Within GGA-PBE, the (11-20) TiTaAlC surface [No. 186] (7.7 Å thick film) is found to have a near-Fermi-level density of states (DOS, window half-width ≈ 0.2 eV) of 0.624 states/eV per atom.
Within GGA-PBE, HfZrTi2O8 [P2] is found to have a ρ of 5.238 g/cc, a mean nearest-neighbour distance of 1.963 Å, a cell length a of 5.511 Å, a cell length b of 5.524 Å, a unit-cell edge length c of 5.818 Å and a β angle of the conventional unit cell of 118.0 degrees.